Calculated properties

Task: estimate the DFT (r2SCAN) result for SrZn2GeSi (space group I4mm).
Answer: formation energy from the elements -0.39 eV per atom

Q: What does DFT (r2SCAN) give for LiYP4O12 (space group C2/c)?
A: The formation energy from the elements is -2.67 eV per atom.

Task: estimate the DFT (r2SCAN) result for Sr4Pt3Zn (space group Pmm2).
Answer: formation energy from the elements -0.76 eV per atom

Task: estimate the r²SCAN+rVV10 result for AuNpI6 (space group C2/m).
Answer: formation energy from the elements -0.67 eV per atom